First-principles data

With MACE-MPA-0 (machine-learned potential), we obtain for Fe3Co2NiSn6 (space group Cmmm) a G_Hill of 60.15 GPa, an E_VRH of 153.8 GPa, a highest Γ-point phonon frequency of the simulation cell of 228.4 1/cm and an energy of mixing ΔE_mix (reference states: FeCoSn2 and FeNiSn2, both in space group P6/mmm) of 2.664 meV per atom.